crystal, case, functional, remark, shift in O 1s binding energy from O bonded to C in gaseous hexacarbonylmolybdenum [eV], initial-state part of the O 1s shift (relative to O bonded to C in gaseous hexacarbonylmolybdenum) [eV], final-state (screening) part of the O 1s shift (relative to O bonded to C in gaseous hexacarbonylmolybdenum) [eV]
surface-fluorinated monoclinic HfO₂(001) bearing 7.6 bridging fluorine atoms per square nanometer, "O atom (bonded to C; one of 4 alike) of intact adsorbed Mo(CO)6, θ = 0.95 nm⁻²", r2SCAN ΔSCF on r2SCAN+rVV10 geometries, "not checked against measurements; one of several forms of this termination; the surface is metastable, as it has a lower form", 0.12, 0.83, -0.71